Simulation summary

The (210) surface of MgAgAs-type LuPtSb was studied in DFT-r2SCAN, where its surface energy equals 1.4 J/m².
Within DFT-r2SCAN, the (211) surface of ScHgPb (space group F-43m) is found to have a surface energy of 0.3 J/m².